Relaxed structures from a DFT study of Sn at the Σ9 (221)[1-10] symmetric tilt grain boundary in fcc Rh

They can include metastable forms and reference structures, such as a clean host or a free molecule. Learned potentials proposed many of the starting structures, and made any amorphous part.

A periodic cell (Rh151Sn), relaxed in r2SCAN with the first 24 atoms held:
152
Lattice="5.3749 8.0623 0 -5.3749 8.0623 0 0 0 24.6096" pbc="T T T"
Rh 0.672 2.05 0.546
Rh -2.016 10.112 0.546
Rh 0.672 10.112 0.546
Rh 3.359 10.112 0.546
Rh -0.672 4.211 1.101
Rh 2.016 4.21 1.101
Rh -0.672 12.273 1.101
Rh 2.016 12.273 1.101
Rh -2.016 6.545 1.684
Rh 0.672 6.545 1.684
Rh 3.359 6.545 1.684
Rh 0.672 14.607 1.684
Rh -0.672 2.514 22.925
Rh -3.359 10.576 22.925
Rh -0.672 10.576 22.925
Rh 2.016 10.576 22.925
Rh -4.703 8.241 23.508
Rh -2.016 8.241 23.508
Rh 0.672 8.241 23.508
Rh 3.359 8.241 23.508
Rh -3.359 6.081 24.064
Rh -0.672 6.081 24.064
Rh 2.016 6.081 24.064
Rh -0.672 14.143 24.064
Rh -3.36 8.731 2.358
Rh -0.673 8.729 2.359
Rh 2.014 8.731 2.358
Rh 4.702 8.73 2.36
Rh 0.671 2.921 3.008
Rh -2.015 10.982 3.007
Rh 0.67 10.983 3.007
Rh 3.359 10.983 3.009
Rh -3.359 5.17 3.602
Rh -0.672 5.169 3.606
Rh 2.015 5.169 3.601
Rh -0.672 13.231 3.608
Rh -4.703 7.394 4.238
Rh -2.017 7.393 4.24
Rh 0.671 7.393 4.241
Rh 3.357 7.394 4.238
Rh -0.673 1.57 4.898
Rh -3.36 9.632 4.892
Rh -0.673 9.63 4.896
Rh 2.014 9.632 4.892
Rh -2.015 3.833 5.509
Rh 0.672 3.832 5.509
Rh -2.018 11.89 5.511
Rh 0.675 11.891 5.51
Rh -3.362 6.055 6.143
Rh -0.672 6.054 6.145
Rh 2.018 6.054 6.143
Rh -0.672 14.11 6.128
Rh -4.708 8.27 6.78
Rh -2.018 8.273 6.778
Rh 0.672 8.273 6.778
Rh 3.362 8.271 6.78
Rh -0.672 2.471 7.39
Rh -3.352 10.539 7.377
Rh -0.671 10.538 7.39
Rh 2.009 10.54 7.377
Rh -2.016 4.717 8.044
Rh 0.673 4.717 8.045
Rh -2.014 12.782 8.043
Rh 0.671 12.782 8.043
Rh -3.362 6.939 8.69
Rh -0.672 6.936 8.695
Rh 2.017 6.939 8.69
Rh -0.672 14.993 8.691
Rh 0.685 1.144 9.262
Rh -2.01 9.185 9.277
Rh 0.667 9.185 9.277
Rh 3.345 9.207 9.262
Rh -0.672 3.372 9.922
Rh 2.023 3.372 9.91
Rh -0.672 11.438 9.923
Rh 2.007 11.435 9.909
Rh 3.337 5.539 10.622
Rh -2.018 5.552 10.62
Rh 0.672 5.552 10.619
Rh 0.693 13.6 10.622
Rh -3.316 7.88 11.191
Rh -0.672 7.902 11.216
Rh 1.973 7.879 11.191
Sn 4.703 7.941 11.33
Rh -2.019 10.062 11.747
Rh 0.673 10.062 11.746
Rh 0.706 2.077 11.759
Rh 3.324 10.141 11.759
Rh -3.359 5.995 12.861
Rh -0.675 6.007 12.857
Rh 2.009 5.993 12.861
Rh -0.675 13.986 12.874
Rh -2.034 11.874 13.44
Rh 0.687 11.875 13.438
Rh -2.013 3.868 13.457
Rh 0.666 3.868 13.457
Rh -0.676 1.541 14.013
Rh -3.367 9.562 13.989
Rh -0.675 9.563 13.977
Rh 2.017 9.562 13.989
Rh -4.709 7.384 14.674
Rh -2.022 7.387 14.675
Rh 0.676 7.387 14.676
Rh 3.362 7.383 14.674
Rh -3.369 5.139 15.341
Rh 2.023 5.138 15.341
Rh -0.673 5.151 15.343
Rh -0.673 13.187 15.342
Rh 0.674 2.891 15.936
Rh -2.017 10.941 15.931
Rh 0.671 10.941 15.931
Rh 3.355 10.954 15.936
Rh -3.363 8.722 16.56
Rh -0.673 8.723 16.556
Rh 2.018 8.723 16.56
Rh 4.702 8.727 16.555
Rh -2.017 6.49 17.22
Rh 0.672 6.49 17.22
Rh 3.361 6.489 17.222
Rh 0.668 14.552 17.221
Rh -0.675 4.231 17.837
Rh 2.014 4.227 17.836
Rh -0.674 12.285 17.835
Rh 2.011 12.29 17.836
Rh 0.671 2.009 18.466
Rh -2.018 10.068 18.465
Rh 0.67 10.068 18.465
Rh 3.357 10.072 18.466
Rh -3.361 7.855 19.101
Rh -0.672 7.855 19.099
Rh 2.017 7.855 19.101
Rh 4.703 7.856 19.099
Rh -2.019 5.595 19.712
Rh 0.671 5.595 19.712
Rh 3.358 5.594 19.712
Rh 0.668 13.656 19.712
Rh -0.674 3.356 20.371
Rh 2.014 3.355 20.371
Rh -0.674 11.416 20.371
Rh 2.013 11.418 20.371
Rh 0.67 1.133 21.005
Rh -2.017 9.194 21.003
Rh 0.67 9.194 21.003
Rh 3.358 9.195 21.005
Rh -3.361 6.947 21.599
Rh -0.673 6.948 21.6
Rh 2.014 6.947 21.599
Rh -0.673 15.01 21.601
Rh -2.017 4.698 22.249
Rh 0.671 4.698 22.249
Rh -2.017 12.76 22.249
Rh 0.671 12.76 22.249

A periodic cell (Rh151Sn), relaxed in r2SCAN with the first 24 atoms held:
152
Lattice="5.3749 8.0623 0 -5.3749 8.0623 0 0 0 24.6096" pbc="T T T"
Rh 0.672 2.05 0.546
Rh -2.016 10.112 0.546
Rh 0.672 10.112 0.546
Rh 3.359 10.112 0.546
Rh -0.672 4.211 1.101
Rh 2.016 4.21 1.101
Rh -0.672 12.273 1.101
Rh 2.016 12.273 1.101
Rh -2.016 6.545 1.684
Rh 0.672 6.545 1.684
Rh 3.359 6.545 1.684
Rh 0.672 14.607 1.684
Rh -0.672 2.514 22.925
Rh -3.359 10.576 22.925
Rh -0.672 10.576 22.925
Rh 2.016 10.576 22.925
Rh -4.703 8.241 23.508
Rh -2.016 8.241 23.508
Rh 0.672 8.241 23.508
Rh 3.359 8.241 23.508
Rh -3.359 6.081 24.064
Rh -0.672 6.081 24.064
Rh 2.016 6.081 24.064
Rh -0.672 14.143 24.064
Rh -3.362 8.727 2.358
Rh -0.672 8.727 2.357
Rh 2.015 8.727 2.359
Rh 4.702 8.727 2.359
Rh 0.67 2.915 3.007
Rh -2.017 10.978 3.009
Rh 0.672 10.977 3.007
Rh 3.358 10.977 3.008
Rh -3.359 5.163 3.6
Rh -0.673 5.163 3.6
Rh 2.016 5.161 3.603
Rh -0.674 13.223 3.603
Rh -4.706 7.383 4.238
Rh -2.017 7.384 4.241
Rh 0.671 7.384 4.238
Rh 3.358 7.385 4.239
Rh -0.674 1.56 4.896
Rh -3.362 9.623 4.891
Rh -0.672 9.623 4.891
Rh 2.014 9.623 4.895
Rh -2.016 3.82 5.507
Rh 0.671 3.819 5.503
Rh -2.016 11.88 5.512
Rh 0.672 11.882 5.504
Rh -3.364 6.035 6.141
Rh -0.668 6.034 6.14
Rh 2.018 6.04 6.141
Rh -0.676 14.102 6.141
Rh -2.017 8.248 6.753
Rh -4.708 8.257 6.774
Rh 0.673 8.257 6.774
Rh 3.357 8.259 6.776
Rh -0.673 2.457 7.387
Rh -3.361 10.516 7.384
Rh -0.671 10.515 7.385
Rh 2.016 10.519 7.387
Rh -2.015 4.697 8.045
Rh 0.664 4.702 8.03
Rh 0.679 12.764 8.03
Rh -2.016 12.752 8.05
Rh -3.362 6.911 8.678
Rh -0.671 6.911 8.677
Rh 2.017 6.909 8.688
Rh -0.675 14.971 8.688
Rh -2.016 9.142 9.235
Rh 0.671 1.103 9.278
Rh 0.672 9.165 9.278
Rh 3.359 9.169 9.278
Rh -0.677 3.358 9.92
Rh 1.983 3.36 9.906
Rh -0.641 11.424 9.906
Rh 2.019 11.419 9.921
Rh -2.017 5.543 10.622
Rh 0.675 5.525 10.624
Rh 3.358 5.524 10.637
Rh 0.666 13.589 10.624
Rh -3.398 7.839 11.158
Rh -0.634 7.836 11.155
Rh 2.023 7.866 11.181
Rh 4.693 7.865 11.18
Rh 0.612 1.971 11.751
Sn -2.017 10.049 11.775
Rh 0.727 10.034 11.751
Rh 3.357 10.038 11.759
Rh -3.359 6.017 12.859
Rh -0.679 6.017 12.859
Rh 1.999 6.042 12.866
Rh -0.662 14.104 12.866
Rh -2.017 3.859 13.412
Rh 0.668 3.862 13.417
Rh 0.673 11.924 13.417
Rh -2.017 11.989 13.465
Rh -0.677 1.53 14.002
Rh -3.394 9.607 14.037
Rh -0.647 9.606 14.036
Rh 2.013 9.592 14.001
Rh -4.7 7.405 14.682
Rh -2.017 7.405 14.678
Rh 0.665 7.406 14.682
Rh 3.357 7.41 14.682
Rh -3.358 5.154 15.328
Rh -0.675 5.154 15.328
Rh 2.005 5.169 15.349
Rh -0.663 13.232 15.349
Rh 0.665 2.917 15.939
Rh -2.017 10.974 15.927
Rh 0.676 10.979 15.938
Rh 3.358 10.969 15.927
Rh -3.358 8.745 16.567
Rh -0.676 8.745 16.568
Rh 2.013 8.745 16.562
Rh 4.703 8.745 16.561
Rh -2.016 6.502 17.217
Rh 0.67 6.504 17.222
Rh 3.358 6.506 17.224
Rh 0.673 14.566 17.222
Rh -0.677 4.243 17.836
Rh 2.012 4.244 17.84
Rh -0.674 12.306 17.84
Rh 2.014 12.305 17.835
Rh 0.67 2.023 18.469
Rh -2.017 10.087 18.469
Rh 0.67 10.085 18.469
Rh 3.357 10.084 18.465
Rh -3.359 7.867 19.101
Rh -0.673 7.867 19.101
Rh 2.015 7.867 19.1
Rh 4.703 7.867 19.1
Rh -2.017 5.606 19.712
Rh 0.668 5.607 19.715
Rh 3.357 5.605 19.715
Rh 0.671 13.668 19.715
Rh -0.675 3.365 20.371
Rh 2.013 3.365 20.372
Rh -0.674 11.427 20.372
Rh 2.013 11.427 20.371
Rh 0.67 1.139 21.005
Rh -2.017 9.202 21.006
Rh 0.671 9.201 21.005
Rh 3.358 9.201 21.002
Rh -3.361 6.954 21.602
Rh -0.674 6.953 21.602
Rh 2.014 6.953 21.601
Rh -0.673 15.016 21.601
Rh -2.017 4.702 22.248
Rh -2.017 12.765 22.25
Rh 0.67 4.702 22.25
Rh 0.67 12.764 22.25

A periodic cell (Rh151Sn), relaxed in r2SCAN with the first 24 atoms held:
152
Lattice="5.3749 8.0623 0 -5.3749 8.0623 0 0 0 24.6096" pbc="T T T"
Rh 0.672 2.05 0.546
Rh -2.016 10.112 0.546
Rh 0.672 10.112 0.546
Rh 3.359 10.112 0.546
Rh -0.672 4.211 1.101
Rh 2.016 4.21 1.101
Rh -0.672 12.273 1.101
Rh 2.016 12.273 1.101
Rh -2.016 6.545 1.684
Rh 0.672 6.545 1.684
Rh 3.359 6.545 1.684
Rh 0.672 14.607 1.684
Rh -0.672 2.514 22.925
Rh -3.359 10.576 22.925
Rh -0.672 10.576 22.925
Rh 2.016 10.576 22.925
Rh -4.703 8.241 23.508
Rh -2.016 8.241 23.508
Rh 0.672 8.241 23.508
Rh 3.359 8.241 23.508
Rh -3.359 6.081 24.064
Rh -0.672 6.081 24.064
Rh 2.016 6.081 24.064
Rh -0.672 14.143 24.064
Rh -3.361 8.728 2.362
Rh -0.673 8.729 2.368
Rh 2.015 8.729 2.361
Rh 4.702 8.729 2.363
Rh 0.67 2.918 3.01
Rh -2.017 10.982 3.007
Rh 0.672 10.982 3.007
Rh 3.358 10.981 3.01
Rh -3.361 5.162 3.603
Rh -0.673 5.163 3.605
Rh 2.015 5.163 3.602
Rh -0.673 13.226 3.609
Rh -4.706 7.388 4.24
Rh -2.022 7.382 4.242
Rh 0.675 7.382 4.242
Rh 3.359 7.389 4.24
Rh -0.674 1.566 4.899
Rh -3.359 9.63 4.898
Rh -0.673 9.619 4.875
Rh 2.012 9.631 4.898
Rh -2.015 3.824 5.516
Rh 0.672 3.824 5.516
Rh -2.015 11.885 5.514
Rh 0.671 11.884 5.516
Rh -3.353 6.047 6.135
Rh -0.672 6.045 6.148
Rh 2.009 6.048 6.134
Rh -0.673 14.106 6.144
Rh -4.702 8.264 6.778
Rh -2.013 8.268 6.776
Rh 0.667 8.267 6.775
Rh 3.356 8.264 6.779
Rh -0.672 2.457 7.4
Rh -3.359 10.521 7.399
Rh -0.673 10.515 7.377
Rh 2.014 10.521 7.399
Rh -2.034 12.771 8.039
Rh 0.69 12.771 8.039
Rh -2.011 4.701 8.052
Rh 0.668 4.701 8.052
Rh -3.358 6.918 8.676
Rh -0.672 6.918 8.688
Rh 2.013 6.919 8.676
Rh -0.673 14.986 8.684
Rh 0.669 1.101 9.292
Rh -2.029 9.155 9.28
Rh 0.684 9.154 9.28
Rh 3.36 9.164 9.292
Rh -0.672 3.358 9.949
Rh 1.952 3.351 9.938
Rh 2.078 11.415 9.938
Sn -0.673 11.455 10.052
Rh -2.02 5.546 10.624
Rh 0.676 5.546 10.624
Rh 3.341 5.609 10.617
Rh 0.689 13.67 10.616
Rh -3.36 7.873 11.191
Rh -0.672 7.872 11.186
Rh 2.015 7.873 11.191
Rh 4.702 7.885 11.206
Rh 0.674 1.971 11.774
Rh -2.031 9.98 11.812
Rh 0.684 9.982 11.812
Rh 3.354 10.034 11.773
Rh -3.355 6.018 12.862
Rh -0.674 6.021 12.854
Rh 2.009 6.019 12.863
Rh -0.673 14.081 12.864
Rh -2.016 3.86 13.407
Rh 0.671 3.859 13.408
Rh -2.018 11.922 13.425
Rh 0.672 11.922 13.426
Rh -0.676 1.525 14.001
Rh -3.369 9.597 14.023
Rh -0.675 9.59 14.021
Rh 2.018 9.597 14.022
Rh -4.705 7.399 14.677
Rh -2.017 7.402 14.679
Rh 0.671 7.401 14.679
Rh 3.358 7.399 14.678
Rh -3.357 5.152 15.328
Rh -0.672 5.151 15.323
Rh 2.013 5.152 15.329
Rh -0.672 13.212 15.329
Rh 0.669 2.906 15.927
Rh -2.017 10.969 15.934
Rh 0.671 10.969 15.934
Rh 3.36 10.967 15.927
Rh -3.362 8.739 16.56
Rh -0.672 8.738 16.562
Rh 2.017 8.739 16.56
Rh 4.703 8.739 16.557
Rh -2.015 6.499 17.217
Rh 0.671 6.499 17.217
Rh 3.359 6.499 17.218
Rh 0.671 14.561 17.218
Rh -0.675 4.239 17.831
Rh 2.012 4.24 17.834
Rh -0.675 12.302 17.834
Rh 2.014 12.302 17.834
Rh 0.67 2.02 18.464
Rh -2.017 10.082 18.466
Rh 0.671 10.082 18.465
Rh 3.358 10.082 18.463
Rh -3.359 7.863 19.097
Rh -0.672 7.863 19.097
Rh 2.016 7.863 19.097
Rh 4.703 7.863 19.097
Rh -2.017 5.603 19.711
Rh 0.67 5.603 19.711
Rh 3.357 5.603 19.712
Rh 0.671 13.665 19.712
Rh -0.674 3.363 20.369
Rh 2.013 3.362 20.37
Rh -0.674 11.424 20.37
Rh 2.014 11.425 20.37
Rh 0.671 1.138 21.001
Rh -2.017 9.199 21.002
Rh 0.671 9.199 21.002
Rh 3.358 9.2 21.001
Rh -3.361 6.952 21.6
Rh -0.673 6.952 21.601
Rh 2.014 6.952 21.601
Rh -0.673 15.014 21.6
Rh -2.017 4.7 22.248
Rh 0.67 4.7 22.248
Rh -2.017 12.763 22.248
Rh 0.67 12.763 22.248

A periodic cell (Rh151Sn), relaxed in r2SCAN with the first 24 atoms held:
152
Lattice="5.3749 8.0623 0 -5.3749 8.0623 0 0 0 24.6096" pbc="T T T"
Rh 0.672 2.05 0.546
Rh -2.016 10.112 0.546
Rh 0.672 10.112 0.546
Rh 3.359 10.112 0.546
Rh -0.672 4.211 1.101
Rh 2.016 4.21 1.101
Rh -0.672 12.273 1.101
Rh 2.016 12.273 1.101
Rh -2.016 6.545 1.684
Rh 0.672 6.545 1.684
Rh 3.359 6.545 1.684
Rh 0.672 14.607 1.684
Rh -0.672 2.514 22.925
Rh -3.359 10.576 22.925
Rh -0.672 10.576 22.925
Rh 2.016 10.576 22.925
Rh -4.703 8.241 23.508
Rh -2.016 8.241 23.508
Rh 0.672 8.241 23.508
Rh 3.359 8.241 23.508
Rh -3.359 6.081 24.064
Rh -0.672 6.081 24.064
Rh 2.016 6.081 24.064
Rh -0.672 14.143 24.064
Rh -3.36 8.727 2.356
Rh -0.672 8.728 2.356
Rh 2.016 8.728 2.361
Rh 4.701 8.728 2.361
Rh 0.671 2.917 3.008
Rh -2.016 10.975 3.013
Rh 0.671 10.979 3.008
Rh 3.359 10.981 3.008
Rh -3.36 5.163 3.605
Rh -0.672 5.163 3.605
Rh 2.014 5.164 3.602
Rh -0.671 13.226 3.602
Rh -4.704 7.385 4.237
Rh -2.017 7.385 4.237
Rh 0.67 7.386 4.237
Rh 3.358 7.386 4.246
Rh -0.675 1.563 4.896
Rh -3.363 9.619 4.893
Rh -0.671 9.619 4.892
Rh 2.017 9.626 4.897
Rh -2.015 3.822 5.513
Rh 0.671 3.821 5.512
Rh -2.015 11.878 5.489
Rh 0.674 11.884 5.512
Rh -3.359 6.043 6.144
Rh -0.672 6.043 6.145
Rh 2.014 6.044 6.142
Rh -0.671 14.107 6.143
Rh -4.696 8.269 6.764
Rh -2.016 8.261 6.778
Rh 0.663 8.27 6.764
Rh 3.358 8.261 6.783
Rh -0.672 2.455 7.395
Rh -3.359 10.514 7.382
Rh -0.671 10.513 7.382
Rh 2.016 10.519 7.396
Rh 0.674 4.702 8.047
Rh -2.016 12.749 7.993
Rh 0.67 12.765 8.046
Rh -2.015 4.704 8.05
Rh -3.357 6.922 8.688
Rh -0.673 6.921 8.689
Rh 2.003 6.931 8.694
Rh -0.659 14.993 8.694
Rh 0.664 1.089 9.285
Rh -2.016 9.168 9.286
Rh 0.679 9.15 9.286
Rh 3.358 9.164 9.29
Rh 1.985 3.325 9.896
Rh -0.674 3.358 9.924
Rh -0.64 11.386 9.896
Rh 2.018 11.422 9.925
Rh -2.015 5.543 10.634
Rh 0.627 5.537 10.63
Rh 0.718 13.599 10.63
Sn 3.359 5.485 10.654
Rh -3.361 7.896 11.204
Rh -0.671 7.896 11.203
Rh 2.008 7.936 11.24
Rh 4.71 7.933 11.237
Rh 0.676 2.005 11.764
Rh -2.016 10.07 11.758
Rh 0.664 10.068 11.765
Rh 3.359 10.084 11.759
Rh -3.361 6.034 12.866
Rh -0.676 6.034 12.866
Rh 1.99 6.041 12.887
Rh -0.651 14.104 12.888
Rh -2.018 3.872 13.416
Rh 0.67 3.867 13.413
Rh 0.671 11.931 13.413
Rh -2.017 11.916 13.458
Rh -0.676 1.522 13.99
Rh -3.36 9.593 13.993
Rh -0.679 9.594 13.994
Rh 2.013 9.583 13.989
Rh -4.693 7.415 14.698
Rh -2.017 7.409 14.684
Rh 0.658 7.415 14.697
Rh 3.357 7.402 14.68
Rh -3.361 5.155 15.329
Rh -0.672 5.154 15.328
Rh 2.015 5.152 15.336
Rh -0.672 13.213 15.337
Rh 0.669 2.905 15.923
Rh -2.017 10.964 15.94
Rh 0.672 10.967 15.923
Rh 3.357 10.966 15.921
Rh -3.361 8.744 16.562
Rh -0.672 8.745 16.563
Rh 2.015 8.745 16.561
Rh 4.702 8.745 16.561
Rh -2.017 6.502 17.22
Rh 0.67 6.503 17.223
Rh 3.358 6.501 17.218
Rh 0.672 14.565 17.223
Rh -0.675 4.24 17.83
Rh 2.011 4.24 17.838
Rh -0.673 12.302 17.838
Rh 2.013 12.302 17.83
Rh 0.67 2.023 18.466
Rh -2.017 10.085 18.467
Rh 0.671 10.085 18.466
Rh 3.358 10.085 18.464
Rh -3.359 7.866 19.1
Rh -0.672 7.866 19.1
Rh 2.015 7.865 19.098
Rh 4.703 7.864 19.098
Rh -2.018 5.603 19.711
Rh 0.669 5.603 19.712
Rh 3.357 5.602 19.712
Rh 0.671 13.665 19.712
Rh -0.674 3.364 20.37
Rh 2.011 3.363 20.374
Rh -0.672 11.425 20.374
Rh 2.013 11.426 20.37
Rh 0.67 1.138 21.003
Rh -2.017 9.201 21.003
Rh 0.671 9.2 21.003
Rh 3.358 9.2 21.001
Rh -3.361 6.952 21.6
Rh -0.674 6.953 21.6
Rh 2.014 6.952 21.599
Rh -0.673 15.014 21.599
Rh -2.017 4.701 22.249
Rh 0.67 4.702 22.25
Rh -2.017 12.764 22.25
Rh 0.671 12.764 22.25

A periodic cell (Rh151Sn), relaxed in r2SCAN with the first 24 atoms held:
152
Lattice="5.3749 8.0623 0 -5.3749 8.0623 0 0 0 24.6096" pbc="T T T"
Rh 0.672 2.05 0.546
Rh -2.016 10.112 0.546
Rh 0.672 10.112 0.546
Rh 3.359 10.112 0.546
Rh -0.672 4.211 1.101
Rh 2.016 4.21 1.101
Rh -0.672 12.273 1.101
Rh 2.016 12.273 1.101
Rh -2.016 6.545 1.684
Rh 0.672 6.545 1.684
Rh 3.359 6.545 1.684
Rh 0.672 14.607 1.684
Rh -0.672 2.514 22.925
Rh -3.359 10.576 22.925
Rh -0.672 10.576 22.925
Rh 2.016 10.576 22.925
Rh -4.703 8.241 23.508
Rh -2.016 8.241 23.508
Rh 0.672 8.241 23.508
Rh 3.359 8.241 23.508
Rh -3.359 6.081 24.064
Rh -0.672 6.081 24.064
Rh 2.016 6.081 24.064
Rh -0.672 14.143 24.064
Rh -3.361 8.725 2.357
Rh -0.673 8.725 2.361
Rh 2.015 8.726 2.357
Rh 4.702 8.728 2.361
Rh 0.67 2.919 3.008
Rh -2.02 10.974 3.012
Rh 0.675 10.975 3.011
Rh 3.36 10.982 3.008
Rh -3.36 5.163 3.608
Rh -0.672 5.163 3.608
Rh 2.015 5.163 3.608
Rh -0.672 13.221 3.589
Rh -4.704 7.387 4.239
Rh -2.016 7.385 4.244
Rh 0.67 7.385 4.244
Rh 3.357 7.386 4.238
Rh -0.673 1.562 4.897
Rh -3.354 9.629 4.884
Rh -0.673 9.625 4.902
Rh 2.008 9.63 4.885
Rh -2.017 3.82 5.517
Rh 0.673 3.819 5.517
Rh -2.014 11.882 5.514
Rh 0.671 11.881 5.513
Rh -0.672 14.1 6.116
Rh -3.365 6.043 6.152
Rh -0.672 6.04 6.153
Rh 2.02 6.042 6.152
Rh -4.688 8.278 6.765
Rh -2.015 8.261 6.782
Rh 0.67 8.261 6.781
Rh 3.343 8.278 6.765
Rh -0.672 2.454 7.399
Rh -3.364 10.505 7.392
Rh -0.672 10.518 7.398
Rh 2.02 10.506 7.392
Rh -2.032 12.737 8.044
Rh 0.689 12.735 8.043
Rh -2.016 4.694 8.057
Rh 0.673 4.693 8.057
Rh -3.315 6.919 8.701
Rh -0.672 6.919 8.701
Rh 1.972 6.918 8.7
Sn -0.672 14.963 8.782
Rh 0.689 1.139 9.304
Rh -2.016 9.173 9.291
Rh 0.673 9.172 9.291
Rh 3.342 9.203 9.305
Rh -0.672 3.369 9.935
Rh 2.019 3.37 9.943
Rh -0.672 11.423 9.936
Rh 2.012 11.431 9.943
Rh -2.013 5.54 10.642
Rh 0.669 5.54 10.643
Rh 3.342 5.489 10.7
Rh 0.689 13.553 10.698
Rh -3.361 7.888 11.207
Rh -0.672 7.887 11.2
Rh 2.017 7.888 11.206
Rh 4.702 7.916 11.305
Rh 0.677 2.006 11.767
Rh -2.016 10.046 11.761
Rh 0.669 10.046 11.761
Rh 3.352 10.068 11.768
Rh -3.351 6.041 12.878
Rh -0.673 6.035 12.866
Rh 2.003 6.042 12.878
Rh -0.674 14.091 12.887
Rh -2.015 3.872 13.413
Rh 0.67 3.872 13.414
Rh -2.018 11.932 13.4
Rh 0.673 11.932 13.401
Rh -0.676 1.528 13.991
Rh -3.361 9.591 13.994
Rh -0.676 9.594 13.992
Rh 2.01 9.591 13.994
Rh -4.703 7.41 14.688
Rh -2.015 7.411 14.686
Rh 0.669 7.412 14.686
Rh 3.357 7.41 14.689
Rh -3.36 5.153 15.328
Rh -0.672 5.155 15.328
Rh 2.014 5.153 15.328
Rh -0.672 13.212 15.328
Rh 0.67 2.906 15.922
Rh -2.017 10.969 15.92
Rh 0.671 10.969 15.921
Rh 3.359 10.969 15.922
Rh -3.359 8.747 16.56
Rh -0.672 8.748 16.56
Rh 2.015 8.748 16.56
Rh 4.703 8.747 16.561
Rh -2.016 6.504 17.218
Rh 0.671 6.504 17.218
Rh 3.359 6.503 17.218
Rh 0.671 14.565 17.218
Rh -0.674 4.242 17.83
Rh 2.013 4.24 17.829
Rh -0.674 12.303 17.829
Rh 2.013 12.303 17.83
Rh 0.671 2.023 18.464
Rh -2.017 10.087 18.464
Rh 0.671 10.086 18.465
Rh 3.358 10.086 18.464
Rh -3.359 7.866 19.096
Rh -0.672 7.866 19.096
Rh 2.016 7.866 19.097
Rh 4.703 7.866 19.097
Rh -2.017 5.604 19.71
Rh 0.67 5.604 19.71
Rh 3.358 5.603 19.71
Rh 0.67 13.665 19.71
Rh -0.674 3.364 20.369
Rh 2.014 3.365 20.37
Rh -0.674 11.427 20.37
Rh 2.013 11.426 20.37
Rh 0.671 1.138 21.002
Rh -2.017 9.201 21.001
Rh 0.671 9.201 21.001
Rh 3.358 9.201 21.002
Rh -3.36 6.952 21.598
Rh -0.673 6.953 21.599
Rh 2.014 6.952 21.599
Rh -0.673 15.015 21.599
Rh -2.017 4.701 22.248
Rh 0.671 4.702 22.248
Rh -2.017 12.764 22.249
Rh 0.67 12.764 22.249
